Crystal	Space group	Functional	Remark	Calculated direct band gap [eV]	experimental value
zinc blende gallium antimonide	F-43m	LDA	doubtful: the gap is so narrow that the bands may be crossed or inverted	0.105	band gap 0.7 eV (sphalerite)